{"formula": "FeSi3P5", "sg": "P1", "xc": "r2SCAN+rVV10", "formation enthalpy [eV per atom]": -0.19}
{"formula": "Li5InTe4", "sg": "P-42m, #111", "xc": "r2SCAN+rVV10", "formation enthalpy [eV per atom]": -0.93}